[r2SCAN ΔSCF on r2SCAN+rVV10 geometries] a-SiO₂ with OH coverage of 4.1 nm⁻², C atom (in C5H9N2, which has no bond to the surface; bonded to H, C and N; one of 2 alike) of reacted 1,3-dimethylimidazol-2-ylidene (turned into C5H9N2 (with H from the slab, with no bond to the surface)), surface concentration Γ = 0.69 nm⁻² (remark: not checked against measurements; one small patch, and a learned potential made the glass; the surface is metastable, as it has a lower form; other products may be lower): core-level C 1s binding-energy shift (relative to C bonded to H, C and N in gaseous IMe) = 1.24 eV, initial-state part of the C 1s shift (relative to C bonded to H, C and N in gaseous IMe) = 1.83 eV, final-state (screening) part of the C 1s shift (relative to C bonded to H, C and N in gaseous IMe) = -0.59 eV
[transition-state theory on optB88-vdW//r2SCAN+rVV10] bare TiN(100) surface, reaction RuCp2 → C10H9Ru* + H* (by C-H scission, on the surface's metal atoms; RuCp2 = bis(cyclopentadienyl)ruthenium) at a full inhibitor layer of pyridine (bound by pyridine → C5H4N* + ½ H2; 4.5 per nm²), less one molecule per cell,, 1.78 nm² slab cell, gas phase at 10 Pa (remark: not checked against measurements; a higher saddle may lie on the way; assumes that the H is carried off; from a constrained structure, not a true saddle; other bonds change too; the inhibitors move aside, over an unknown barrier; with estimated vibrations): log10 of the net rate per site in s⁻¹ at 150 °C, ignoring competing reactions = -31.2, log10 of the net rate per site in s⁻¹ at 250 °C, ignoring competing reactions = -25.2, log10 of the net rate per site in s⁻¹ at 350 °C, ignoring competing reactions = -21.1
[r2SCAN+rVV10] pristine W(110), reaction [C2H5O]* + Mo(PhEt)2 → [C2H5O]Mo(PhEt)* + PhEt (Mo(PhEt)2 = bis(ethylbenzene)molybdenum) at a full inhibitor layer of ethanol (bound by EtOH → C2H5O* + ½ H2; 6.7 per nm²), in-plane cell area 1.48 nm² (remark: not checked against measurements; from a constrained structure, not a true saddle; its electronic state is in doubt): transition-state energy relative to the separated reactants = 5.09 eV, activation barrier relative to the adsorbed state = 5.82 eV
[r2SCAN+rVV10] TiCl₄ on an initially clean (111) surface of CoSi₂, topmost layers Si-Co-Si, molecular adsorption, coverage 0.91 nm⁻² (remark: at best metastable, as a reacted form is lower in r2SCAN+rVV10): Bader net charge on the adsorbed molecule or its fragments = -0.69 e, adsorbate-induced work function change = 0.08 eV
[PBEsol ΔSCF on r2SCAN+rVV10 geometries] bare Ir(111) surface, Cl atom (in Cl3Ge; bonded to Ge) of reacted GeCl4 (split into Cl3Ge (on Ir) and Cl (on Ir)), surface concentration Γ = 0.98 nm⁻² (remark: its lab check passed, but had no case like this; other products may be lower; a charge-transfer final state, so the main line may lie higher): Fermi-referenced Cl 2p3/2 XPS binding energy calibrated to a single measured peak = 198.63 eV
[r2SCAN] Pca2₁ HfO₂ with 3.12% Sr on cation sites, compensated by vacancies on 1.56% of O sites, (111) film with εxx = εyy = -2% in the film plane, one quasirandom Hf₃₁SrO₆₃ supercell, monodomain, index 1 for the long axis, index 3 for the polarization direction relative to fluorite (remark: not checked against measurements): C44 = 96 GPa, C55 = 94 GPa, C66 = 131 GPa
[r2SCAN] stack of monoclinic HfO2(010) between W(110) electrodes, interface number 2 (remark: one small model of the interface; the same calculation in HSE06 failed its lab check): ΦBn = EC(oxide) − EF(metal) = 1.45 eV
[PBEsol (partly with r2SCAN force constants) + T-matrix and Boltzmann transport] sapphire (aluminium oxide), carbon at the aluminum position (C(Al)), orientationally averaged, 1×10²⁰ cm⁻³ defects in the +1 charge state, C displaced from the lattice site on relaxation, without phonon–carrier scattering (remark: the same calculation in r2SCAN missed its lab check on dopants that give free carriers): lattice thermal conductivity κL at 300 K in the mass-only approximation for defect scattering = 35.7 W/mK
[r2SCAN + Boltzmann transport] nickel monosilicide (NiSi) (Pmmn), with b the longer of the a and b axes (remark: this method missed its lab check): ρa(295 K), phonon-limited = 11.4 μΩ·cm, phonon-limited electrical resistivity along b at 295 K = 10.9 μΩ·cm, electrical resistivity due to phonon scattering at 295 K, current along c = 6.81 μΩ·cm, direction-averaged phonon-limited resistivity at 295 K = 9.20 μΩ·cm
[DD-r2SCAN] monoclinic hafnium dioxide (P2₁/c), magnesium-hydrogen pair (Mg(Hf)–Hᵢ), charge-state-specific ground-state geometry (remark: not checked against measurements): relaxation volume for q = -1, EF at the VBM = 2.0 Å³, relaxation volume in charge state -1 with the Fermi level at the conduction band minimum = 0.8 Å³, strain derivative of the defect formation energy, dE_f/dε, for biaxial tension in the (001) plane, q = -1, EF at the VBM = -25 meV/%, strain derivative of the defect formation energy under uniaxial tension along [100], charge state -1, Fermi level at the VBM = -71 meV/%
[scalar-relativistic Hartree-Fock] pair of neutral H and Ag atoms in vacuum, lowest state identified, atoms colliding head-on, vs. initial relative kinetic energy (remark: not checked against measurements): apsis of the collision at 1 eV = 1.216 Å, apsis of the collision at 3 eV = 1.104 Å, apsis of the collision at 10 eV = 0.912 Å, apsis of the collision at 30 eV = 0.713 Å, apsis of the collision at 100 eV = 0.510 Å, apsis of the collision at 300 eV = 0.3472 Å
[unimolecular rate theory on ωB97M(2)//PBE0-D3(BJ)] gaseous AlH3(N(CH3)3), N₂ bath gas at 100 Pa, reactant at 10 Pa (remark: the same calculation in ωB97M-V missed its lab check on main-group rates): log10 of an upper bound on the total one-step unimolecular decomposition rate in s⁻¹ at 100 °C = -1.4, log10 of an upper bound on the total one-step unimolecular decomposition rate in s⁻¹ at 200 °C = 2.2, log10 of an upper bound on the total one-step unimolecular decomposition rate in s⁻¹ at 300 °C = 4.2, log10 of an upper bound on the total one-step unimolecular decomposition rate in s⁻¹ at 400 °C = 5.3, lower-limit temperature for total one-step unimolecular decomposition at 0.01 s⁻¹ = 90 °C
[PBEsol on HSE06 geometries] 4H-silicon carbide, nitrogen in an interstitial position (Nᵢ), 4H polytype, charge +2, spin 1/2, about Cs symmetry, nucleus: Si with 3 C at 1.83 to 1.86 Å and 1 N at 1.84 Å, 1.84 Å from the atom with the most spin, mean of 2 alike: spin density integrated over the atom's Voronoi cell = 0.003 electrons
[a collision-limit estimate on PBE0-D3(BJ) with Lindemann falloff] gas-phase reaction Al(CH2CHCH2)(C2H5)2 → Al(C2H5)2 + CH2CHCH2 (remark: not checked against measurements): log10 of an upper bound on the rate constant in s⁻¹ at 300 °C, in 100 Pa of N₂ = -5.9
[CCSD(T)//ωB97X-D3(BJ)] electron-impact cracking of FCN gas to CF⁺ + N + 2e⁻, parent molecule: cyanogen fluoride: thermodynamic energy threshold E_thr at 0 K = 16.20 eV
[rev-vdW-DF2 with HSE06 band edges] α-bismuth(III) telluride, carbon in an interstitial position (Cᵢ), chemical potentials referenced to the elemental phases (remark: a lower state may be missing; not checked against measurements): defect formation energy at mid-gap = 4.38 eV, stable charge state q at midgap EF = -2 e
[PBEsol + Landauer transport] the fcc Cu(111) / 4 atomic planes of rock-salt ZrN(001) / fcc Cu(111) junction, listed from the bottom up, matched at 15:8:15 surface cells, strained by up to 1.7%, close-packed rows parallel, the two leads aligned (remark: the same calculation in r2SCAN missed its lab check on sharp joins of pure metals; an idealized interface): specific resistance = 2.93 fΩ m², mean probability of electron backscattering at the interface = 76.6 %, G/A (Landauer) = 0.2612 ×10¹⁵ S/m²
[HSE06] Y₃NiAl₃Ge₂ (P-62m), r2SCAN-relaxed structure: (ρ₀λ)_a, constant mean free path = 19.5 ×10⁻¹⁶ Ω m², resistivity–mean free path product for transport along c, constant-λ approximation = 31.3 ×10⁻¹⁶ Ω m², product of bulk resistivity and electron mean free path ρ0λ (constant λ, conductivity averaged over directions) = 22.3 ×10⁻¹⁶ Ω m²
[PBE0-D3(BJ)//ωB97X-D3(BJ)] unimolecular decomposition of CHCl₂I(g) to CHClI(g) and Cl(g) (remark: not checked against measurements): bond dissociation energy at 0 K = 3.06 eV
[r2SCAN] a-Ga-Zn-O (cation ratio Ga:Zn = 2:1), O atom (bonded to 2 Ga and 1 Zn; 2.94 Å from the defect) at an O vacancy holding one H (charge +1; as H on metal; the missing O was bonded to 2 Ga and 1 Zn; nearest metals Ga at 1.8 Å, Zn at 2.0 Å, Ga at 2.5 Å, Zn at 3.1 Å and Ga at 3.3 Å) (remark: not checked against measurements; a learned potential made the glass; without the cell's charged background, about 0.2 eV higher per unit of positive charge; with the core hole its sign may differ): initial-state O 1s binding energy relative to the average for oxygen in the defect-free film = -0.04 eV, initial-state ΔBE(O 1s) vs. the same atom without the defect = -0.15 eV
[PBE0-D3(BJ)//ωB97X-D3(BJ)] gaseous C3H8, name: propane: vertical ionization energy = 11.50 eV, first adiabatic ionization energy = 10.55 eV
[r2SCAN] zirconium at the coincidence-lattice interface of copper (111) with the nitrogen-terminated (0001) face of WC-type TaN, solute replacing the most compressed Cu atom, one per 0.66 nm², 4:3 surface-cell coincidence, 30° rotation, strain on TaN -0.6% and -0.6% (remark: not checked against measurements; an idealized interface, with no sites tried inside the TaN; the two sides sheared, so it depends on the coverage): energy of the segregated solute minus that of the solute on a substitutional site in bulk Cu = -0.12 eV
[PBEsol] lutetium-doped wurtzite AlN (33.3% of cation sites), (0001) film, -1% biaxial strain, one Al₃₂Lu₁₆N₄₈ SQS, single-domain (remark: not checked against measurements): C11 = 276 GPa, C12 = 141 GPa, C13 = 127 GPa, C33 = 228 GPa, C44 = 77 GPa
[ωB97M-V//ωB97X-D3(BJ)] gaseous La(CF3)2, name: bis(trifluoromethyl)lanthanum (remark: not checked against measurements): vertical electron detachment energy of the rearranged anion = 1.36 eV